{"compound": "monoclinic Sr2Rh3O8", "space_group": "C2/m", "method": "r2SCAN", "distance between the nearest rhodium and oxygen atoms [Å]": 1.96, "distance between the nearest strontium and oxygen atoms [Å]": 2.42}
{"compound": "orthorhombic YbRu2Al10", "space_group": "Cmcm", "method": "r2SCAN", "elastic stiffness constant C11 [GPa]": 225, "elastic stiffness constant C12 [GPa]": 60.5, "elastic stiffness constant C13 [GPa]": 66.3, "elastic stiffness constant C22 [GPa]": 258, "elastic stiffness constant C23 [GPa]": 58.4, "elastic stiffness constant C33 [GPa]": 221}
{"compound": "hexagonal Sr2Pd7Al12", "space_group": "P-6", "method": "r2SCAN", "number of 4d electrons per palladium atom in filled states": 9.3, "mean energy of the filled palladium 4d states measured from the Fermi level [eV]": -3.97, "number of 3p electrons per aluminum atom in filled states": 2.2, "mean energy of the filled aluminum 3p states measured from the Fermi level [eV]": -3.42}
{"compound": "trigonal NaTlMoCl6", "space_group": "P-31c", "method": "r²SCAN+U+rVV10", "mean atomic volume [A^3/atom]": 29.1}